Formula  Method  Remark  Excess energy over wurtzite bulk (P63mc) [meV per cation]
bulk body-centred tetragonal (P42/mnm) AlN  r²SCAN on r²SCAN+rVV10 geometries  not checked against measurements  63.7